First-principles data

According to DFT-PBEsol, the (11-20) face of trigonal NbZrCAs (P-3m1, No. 164) (slab thickness = 6.7 Å) has a γ<sub>surf</sub> of 2.45 J/m2. According to DFT-r2SCAN, the (10-10) face of hexagonal Ti<sub>2</sub>Si (P6<sub>3</sub>/mmc, No. 194) (slab thickness = 11.4 Å) has a γ<sub>surf</sub> of 2.45 J/m2. At the EAM (force field) level, the (110) face of monoclinic CuAgCo (C2/m, No. 12) (slab thickness = 10.1 Å) shows a γ<sub>surf</sub> of 1.52 J/m2. At the HSE03 level, the (10-10) surface of Ca3PdIn3Sn2 (P-62m) (13.1 Å film) (remark: doubtful: it includes the strain energy of another functional's geometry) shows a γ<sub>surf</sub> of 0.75 J/m2. At the r2SCAN+rVV10 level, the (001) face of tetragonal Pd<sub>4</sub>Cr (I4/m, No. 87) (slab thickness = 5.8 Å) (remark: not the ground state; doubtful: it includes the strain energy of another functional's geometry) shows a γ<sub>surf</sub> of 2.03 J/m2. At the DFT (LDA) level, the (010) face of monoclinic MgSiPAs (Cc, No. 9) (slab thickness = 16.5 Å) (remark: doubtful: it includes the strain energy of another functional's geometry) shows a γ<sub>surf</sub> of 0.89 J/m2. According to DFT (LDA), the (0001) face of hexagonal Rh<sub>3</sub>Ru<sub>4</sub> (P6<sub>3</sub>/m, No. 176) (slab thickness = 8.5 Å) (remark: doubtful: it includes the strain energy of another functional's geometry) has a γ<sub>surf</sub> of 3.11 J/m2. According to SOGGA, the (110) face of monoclinic V<sub>3</sub>SrO<sub>8</sub> (C2/m, No. 12) (slab thickness = 14.0 Å) (remark: doubtful: it includes the strain energy of another functional's geometry) has a γ<sub>surf</sub> of 1.01 J/m2. At the DFT-HSE06 level, the (110) face of cubic ZnRhIrSi (F-43m, No. 216) (slab thickness = 10.4 Å) (remark: doubtful: it includes the strain energy of another functional's geometry) shows a γ<sub>surf</sub> of 1.34 J/m2. At the DFT-PBEsol level, the (101) face of tetragonal WV<sub>8</sub> (I4/mmm, No. 139) (slab thickness = 5.7 Å) shows a γ<sub>surf</sub> of 3.04 J/m2. According to DFT (LDA), the (10-10) surface of Hf3Ir2RhAl3 (P-62m) (6.2 Å film) (remark: doubtful: it includes the strain energy of another functional's geometry) has a γ<sub>surf</sub> of 2.63 J/m2. According to r2SCAN+D3(BJ)-ATM, the (11-20) surface of Y2CuAl3 (P3m1) (6.6 Å film) has a γ<sub>surf</sub> of 1.50 J/m2. At the DFT-HSE06 level, the (010) face of orthorhombic PdPt<sub>5</sub>Ge<sub>2</sub>Si (Amm2, No. 38) (slab thickness = 5.7 Å) (remark: doubtful: it includes the strain energy of another functional's geometry) shows a γ<sub>surf</sub> of 1.52 J/m2. At the DFT-PBEsol level, the (10-11) face of rhombohedral V<sub>6</sub>Ta<sub>7</sub> (R-3m, No. 166) (slab thickness = 12.9 Å) shows a γ<sub>surf</sub> of 2.87 J/m2. According to r2SCAN+D3(BJ)-ATM+SOC, the (11-20) surface of ScHf3C2S2 (P3m1) (8.4 Å film) (remark: doubtful: it includes the strain energy of another functional's geometry) has a γ<sub>surf</sub> of 2.57 J/m2. According to PET-OMAD-S (machine-learned potential), the (10-10) face of trigonal ZrTl<sub>2</sub>F<sub>6</sub> (P-3m1, No. 164) (slab thickness = 21.0 Å) has a γ<sub>surf</sub> of 0.12 J/m2. At the DFT-PBEsol level, the (11-20) face of rhombohedral NiInO<sub>3</sub> (R3c, No. 161) (slab thickness = 10.4 Å) shows a γ<sub>surf</sub> of 1.18 J/m2. According to DFT (LDA), the (110) face of tetragonal Ir<sub>5</sub>Mo<sub>4</sub>Mg (P4/mmm, No. 123) (slab thickness = 7.8 Å) (remark: doubtful: it includes the strain energy of another functional's geometry) has a γ<sub>surf</sub> of 3.55 J/m2. At the PET-OMAD-S (machine-learned potential) level, the (100) face of tetragonal Ag<sub>2</sub>CaGe<sub>2</sub> (I4/mmm, No. 139) (slab thickness = 6.4 Å) shows a γ<sub>surf</sub> of 0.94 J/m2. At the DFT-HSE06 level, the (001) face of cubic Ga<sub>2</sub>Ti<sub>3</sub>N (P4<sub>1</sub>32, No. 213) (slab thickness = 8.5 Å) (remark: doubtful: it includes the strain energy of another functional's geometry) shows a γ<sub>surf</sub> of 2.18 J/m2. At the DFT-r2SCAN level, the (10-10) face of rhombohedral Sn<sub>6</sub>AuNi (R-3, No. 148) (slab thickness = 5.5 Å) shows a γ<sub>surf</sub> of 0.42 J/m2. According to r2SCAN+rVV10, the (10-10) face of hexagonal AlTi<sub>2</sub> (P6<sub>3</sub>/mmc, No. 194) (slab thickness = 15.6 Å) has a γ<sub>surf</sub> of 2.60 J/m2. At the DFT-PBEsol level, the (100) surface of Mn2Fe3Ni2 (C2/m) (9.9 Å film) (remark: not the ground state; doubtful) shows a γ<sub>surf</sub> of 3.14 J/m2. According to N12, the (001) surface of Ca2SiS4 (Fddd) (11.2 Å film) (remark: doubtful: it includes the strain energy of another functional's geometry) has a γ<sub>surf</sub> of 0.35 J/m2.